## tetragonal Ru₈N₅ (P4/mmm), constrained to the Ta₈N₅ lattice
LDA results
density of states within about 0.4 eV of the Fermi level: 1.414 states/eV per atom
largest spin moment on one atom: 0.000 μB

## monoclinic CdSb₂ (P2₁/m)
PET-MAD-S 1.6 (machine-learned potential) results
energy of formation: 0.05 eV per atom

## PdNiAg2 (Pmmm), +1.6% biaxial strain in the (010) plane
EAM (force field) results
volume: 15.2 Å³ per atom

## tetragonal ordered K₀.₅Na₀.₅LiSe (P4mm)
SCAN results
remark: doubtful: it includes the strain energy of another functional's geometry
energy of formation: -1.34 eV per atom

## trigonal ordered W₀.₇₅Mo₀.₂₅S₀.₂₅Se₁.₇₅ (P3m1)
PBE+D3(BJ) results
calculated band gap: 0.69 eV

## orthorhombic Ge₂ScGa₃S₈ (C222)
SevenNet-0 (machine-learned potential) results
energy of formation: -0.55 eV per atom

## cubic In₄AsN₃ (P-43m), uniaxial strain ∥ [111]: +2.25%
GFN1-xTB (tight binding) results
volume: 19.5 Å³ per atom

## rhombohedral In₂CN (R-3m)
RPBE results
calculated band gap: 0.00 eV

## orthorhombic Fe₂PtPd (Pmmm)
optB88-vdW results
net moment: 1.66 μB per atom

## tetragonal Fe₂Si₃ (P-4c2), +1.5% (001) biaxial strain
PET-OMAD-S (machine-learned potential) results
energy relative to the unstrained cell: 6.467 meV/atom
mean in-plane stress, positive in tension: 5.785 GPa

## orthorhombic KYPt₂P₂ (Pmm2)
PET-MAD-S 1.6 (machine-learned potential) results
remark: without LO-TO splitting
top optical phonon: 358 cm⁻¹

## rhombohedral perovskite GaLaO₃
MACE-MPA-0 (machine-learned potential) results
energy of formation: -2.84 eV per atom

## wurtzite AlP, at 4 GPa
r2SCAN results
calculated band gap: 2.26 eV
expt.: AlP (zincblende, F-43m) at ambient pressure: band gap 2.42 eV (300 K, indirect)

## hexagonal ZrNbN₂ (P-6m2)
optB88-vdW results
density of states within about 0.2 eV of the Fermi level: 0.389 states/eV per atom
mean Fermi velocity: 4.121 10⁵ m/s

## orthorhombic ordered Sn₀.₅Ge₀.₅O₂ (Cmmm)
PBE results
lowest optical phonon at the zone centre (negative if imaginary): 120.6 cm⁻¹

## Mg3CdZn4O8 (Pm), +1.5% biaxial strain in the (001) plane
PBE results
lattice constant a: 5.860 Å
lattice constant b: 3.384 Å
lattice constant c: 10.50 Å
density: 4.586 g/cm³
mean distance to the nearest neighbour: 2.012 Å
shortest distance from Mg to its first shell of neighbours: 1.945 Å

## hexagonal Hf₉Nb (P-6m2), at 10 GPa
r2SCAN results
density of states within about 0.2 eV of the Fermi level: 0.828 states/eV per atom

## MgCdCl4, sheet, +1% uniaxial strain in its plane, at right angles to a shortest lattice vector
HSE06@PBE results
calculated band gap: 5.81 eV

## trigonal W₃Co₂Ni (P-3m1)
EAM (force field) results
shear modulus (Hill average): 54.59 GPa
Young's modulus (Hill average): 149.4 GPa
elastic constant C11: 317.9 GPa
elastic constant C12: 141.6 GPa
elastic constant C13: 102.3 GPa
elastic constant C33: 376.6 GPa

## C (Fd-3m), -0.5% uniaxial strain along [110]
r2SCAN+D3(BJ) results
energy relative to the unstrained cell: 0.532 meV/atom
uniaxial stress, positive in tension: -6.111 GPa

## monoclinic ordered Sn₀.₇₅Ge₀.₂₅O (Cm), at 2 GPa
GLLB-SC results
calculated band gap: 2.34 eV

## HfMoTi2O8 (C222)
TPSS results
largest spin moment on one atom: 1.328 μB

## orthorhombic CaMgAsCl (Pmm2)
LDA results
lowest optical phonon at the zone centre (negative if imaginary): 52.70 cm⁻¹

## tetragonal CsHg₄As₃ (P4/mmm)
PET-OMat-S (machine-learned potential) results
volume: 29.5 Å³ per atom